Crystal & System & Method & Remark & Top optical phonon [cm-1] \\
\hline
2H-lead iodide & 2D sheet, 4 ML & PBE+D3(BJ) & without LO-TO splitting & 125 \\